Simulation summary

With PET-OMAD-S (machine-learned potential), we obtain for Mg2RuAl (P63/mmc) (remark: without LO-TO splitting) a highest phonon wavenumber at q = 0 (without LO–TO splitting) of 357 cm-1.